Calculated properties

At the HSE06 level, K4As3PH4 [P1] (remark: doubtful: it includes the strain energy of another functional's geometry) shows an energy of mixing ΔE_mix (reference states: KPH and KAsH, both in space group P1) of 2.754 meV/atom.